DFT results

With r2SCAN, we obtain for Zr migration by the vacancy mechanism in WC [P-6m2] (on W's site, paired with a vacancy of W) a Bader charge of Zr in the lowest-energy configuration of 1.87 e, a μ(Zr) in the lowest-energy state of 0 Bohr magnetons, a ΔV_rel (ground state) of 2.7 Å3, a closest Zr-C contact in the lowest-energy structure of 2.23 Å and a closest Zr-W contact in the lowest-energy structure of 2.84 Å.